Simulation summary

Task: estimate the rVV10 result for a nanosheet of 2H-WTe2 (space group P63/mmc, #194) (4 ML).
Answer: ionization energy 4.76 eV

Task: estimate the DFT-r2SCAN result for the (010) surface of Mg2CdZn2Te5 (space group Imm2) (4.4 Å film).
Answer: ionization energy 5.79 eV

Q: What does revPBE+D3 give for the (010) surface of GeSiO4 (space group P21/c, #14) (8.7 Å slab)?
A: The ionization energy is 8.07 eV.

Q: What does DFT-PBE give for the (11-20) surface of Cd2ZnS2Se (space group P3m1) (8.3 Å film)?
A: The ionization energy is 5.92 eV.

Q: What does DFT-PBE give for the (010) surface of BaNCSCl (space group P21/m, #11) (4.6 Å slab)?
A: The ionization energy is 6.46 eV.

Task: estimate the PBE+D3(BJ) result for a nanosheet of SnGeSe4 (space group P2/m, #10) (2 ML).
Answer: ionization energy 5.49 eV

Q: What does DFT-PBEsol give for the (110) surface of GaTaO4 (space group I41/amd) (4.5 Å film)?
A: The ionization energy is 8.01 eV.

Q: What does DFT-PBEsol give for the (001) surface of SnZnO3 (space group C2/m, #12) (5.9 Å slab)?
A: The ionization energy is 7.63 eV.

Q: What does DFT (LDA) give for the (110) surface of CdMgTe2 (space group I-42d, #122) (4.6 Å slab)?
A: The ionization energy is 5.84 eV.

Q: What does r2SCAN+D3(BJ) give for the (110) surface of Li2ClF (space group P4/mmm, #123) (21.2 Å slab)?
A: The ionization energy is 7.92 eV.

Q: What does HSEsol give for the (100) surface of Ga3PAsSb (space group Imm2, #44) (4.0 Å slab)?
A: The ionization energy is 5.17 eV.

Q: What does DFT-PBE give for the (010) surface of Be3MgO4 (space group Cm, #8) (5.7 Å slab)?
A: The ionization energy is 6.01 eV.

Task: estimate the HSE06@PBE result for a nanosheet of Bi2SSeTe (space group R3m, #160) (3 ML) (remark: doubtful).
Answer: ionization energy 5.47 eV

Task: estimate the DFT-PBEsol result for the (11-20) surface of wurtzite InN (8.8 Å slab).
Answer: ionization energy 5.39 eV

Q: What does DFT-r2SCAN give for the (10-10) surface of lonsdaleite (C) (H-terminated 8.7 Å slab)?
A: The ionization energy is 3.12 eV.

Q: What does r2SCAN+rVV10 give for a nanosheet of MoWSe4 (space group Pmmn, #59) (1 ML)?
A: The ionization energy is 5.43 eV.

Q: What does DFT-PBE give for the (110) surface of ZnBeO2 (space group I-42d, #122) (9.1 Å slab)?
A: The ionization energy is 6.31 eV.

Q: What does DFT (LDA) give for a sheet of InTe?
A: The ionization energy is 5.51 eV.

Task: estimate the PBE+D3(BJ) result for a nanosheet of As2S3 (space group P21/c, #14) (1 ML).
Answer: ionization energy 5.80 eV

Task: estimate the DFT-PBE result for the (100) surface of CsO3Cl (space group Pmn21, #31) (6.6 Å slab).
Answer: ionization energy 6.32 eV

Task: estimate the DFT-PBE result for the (010) surface of TiGeO4 (space group Cmmm, #65) (13.0 Å slab).
Answer: ionization energy 7.75 eV

Task: estimate the DFT (LDA) result for the (11-20) surface of CaCN2 (space group R-3m, #166) (9.3 Å slab).
Answer: ionization energy 4.64 eV

Task: estimate the DFT-PBEsol result for the (0001) surface of Na3As-type Na3Sb (19.1 Å slab).
Answer: ionization energy 2.81 eV
Experiment gives Na3Sb (P63/mmc) an ionisation energy of 3.1 eV (film, effective photoemission threshold of photocathode).

Q: What does DFT (LDA) give for the (001) surface of Sc2GaN3 (space group I4/mmm) (6.6 Å film)?
A: The ionization energy is 3.82 eV.